First-principles data

Formula & Space group & Case & Method & Remark & Result \\
\hline
Hf$_{0.5}$Zr$_{0.5}$O$_2$ in the antipolar Pbca phase with Ge substituting on 6.25% of cation sites and uncompensated V_O on 3.12% of O sites & - & stress-free, one quasi-random Hf15Zr15Ge2O62 cell & DFT-r2SCAN & not checked against measurements & shortest axis of the pseudocubic unit cell 5.017 angstrom; median of the three pseudocubic lattice parameters 5.103 angstrom; pseudocubic long-axis length 5.265 angstrom \\
gaseous TaCl5(PMe3) & - & name: pentachloro(trimethylphosphine)tantalum & ωB97X-D3(BJ) & - & zero-point energy correction 3.347 eV \\
a-Al$_2$O$_3$ with a surface OH coverage of 7.2 per nm² & - & reaction [C6H13S]* + MoCl5 → Cl* + [C6H13S]MoCl4 at a full inhibitor layer of hexanethiol (bound by HexSH + OH* → C6H13S* + H2O; 4.5 per nm²), less one molecule per cell,, 1.11 nm² cell, gas at 10 Pa & transition-state theory on optB88-vdW//r2SCAN+rVV10 & not checked against measurements; in the adsorbed product the ligand only bridges to the surface; one patch of a glass that a learned potential made; the separated products may be too high; the slab has a lower form; with estimated vibrations & Arrhenius desorption energy E$_{des}$ of the gaseous product, T = 400 °C 1.83 eV; log10 of the first-order rate constant for desorption of the gaseous product in s⁻¹ at 400 °C 7.8 \\
W(110) with adsorbed BCl & - & - & RPBE//rev-vdW-DF2 & the same calculation in rev-vdW-DF2 missed its lab check & ΔE$_{form}$ with BH$_3$, HCl and H$_2$ gases as the energy reference -2.20 eV \\
2×1-reconstructed Si$_{0.5}$Ge$_{0.5}$(100) surface, one Cl per dimer atom & - & etch step (*Si)2GeCl2 + HCl(g) → (*Si)GeCl3 + *SiH (HCl breaking the Ge-Si back bond; once the site has reacted with 1 Cl2), at a site where one Ge atom starts bonded to Cl at 2.14, Cl at 2.24, Si at 2.37, Si at 2.46 Å, 1.22 nm² cell & rev-vdW-DF2//r2SCAN+rVV10 & r2SCAN+rVV10 missed its lab check on barriers; includes the strain of a crowded layer; one random arrangement of the alloy & activation barrier relative to the adsorbed state 1.29 eV; TS energy relative to separated reactants 1.12 eV; reverse activation energy 1.80 eV; E$_a$,overall (largest rise from any state to a later one) 1.29 eV \\
Si & - & substitutional niobium ($\mathrm{Nb_{Si}}$), charge 0, spin 1/2, about D2d symmetry, nucleus: Si with 4 Si at 2.34 to 2.36 Å, 3.88 Å from the atom with the most spin, mean of 8 alike & PBEsol on HSE06 geometries & - & net spin within the atom's Voronoi cell 0.012 electrons \\
individual ruthenium atom on otherwise adsorbate-free W$_2$N(001) with a tetragonal β-Mo$_2$N-type lattice & - & - & RPBE & the same calculation in r2SCAN+rVV10 missed its lab check on barriers; the adatom is metastable, as it's lower once it enters or rearranges the surface; it may sink or react before it hops; the surface is metastable, as it has a lower form & E$_d$ (hopping, easiest direction) 1.069 eV \\
Li5Sn2 & R-3m & r2SCAN structure & DFT-HSE06 & - & product of bulk resistivity and electron mean free path for current along a, with constant mean free path 23.8 ×10⁻¹⁶ Ω m²; ρ₀λ product along c (constant mean free path approximation) 29.0 ×10⁻¹⁶ Ω m²; resistivity-mean free path product ρλ in the constant-λ approximation (from the orientationally averaged conductivity) 25.3 ×10⁻¹⁶ Ω m² \\